Q: What does a mean-field microkinetic model on RPBE//rev-vdW-DF2 (worse than guessing on published processes) give for thermal ALD of Ir on Ir(111) from IrCl3, then Zn(C2H5)2 (doses: 10 Pa for 2 s then 100 Pa for 10 s, with 5 s purges) (remark: this model missed its lab check; no growth of Ir, with solid C favoured; that may be false, as this functional puts deposition too far uphill)?
A: The net Ir growth per cycle (100 °C) is 0.00 atoms/nm².